CrRu5Si4 (P4/mmm), (101) surface, 8.5 Å film / PBEsol+DMFT (remark: not the ground state) / largest lasting magnetic moment of any d shell in the paramagnetic regime 3.509 Bohr magnetons / instantaneous d-shell moment (maximum over sites) 3.761 Bohr magnetons
spinel GeCu₂O₄, Ga_Ge, 1 in 4 / PBEsol+DMFT / largest lasting magnetic moment of any d shell in the paramagnetic regime 0.738 Bohr magnetons / instantaneous d-shell moment (maximum over sites) 0.925 Bohr magnetons